Computed values

When Ti$_2$V$_2$O$_9$ (space group C2/m, #12) is calculated with DFT-r2SCAN, the mass density is 3.50 g cm⁻³, the energy relative to competing phases is 57 meV atom⁻¹ and the E$_{coh}$ is 6.23 eV/atom. We ran r²SCAN+U on Ni3CoO4 (space group Pm-3m) and found that its mass density is 6.68 g cm⁻³ and its energy relative to competing phases is 7 meV atom⁻¹.